{"formula": "Ni2Au", "sg": "I4/mmm, tetragonal", "xc": "PET-OMat-S (machine-learned potential)", "E_form [eV/atom]": 0.1}
{"formula": "BaSWO6", "sg": "P3, trigonal", "xc": "r2SCAN", "remark": "doubtful", "hole effective mass (harmonic mean over directions) [m_0]": 2.194}
{"formula": "YScCuNi", "sg": "F-43m, cubic", "xc": "SCAN", "remark": "doubtful: it includes the strain energy of another functional's geometry", "E_form [eV/atom]": -0.4}
{"formula": "FeSi2", "sg": "P4/mmm", "case": "-2.4% biaxial strain in the (001) plane, other dimensions held", "xc": "SG4", "remark": "without LO-TO splitting", "highest phonon wavenumber at q = 0 (without LO–TO splitting) [cm-1]": 577}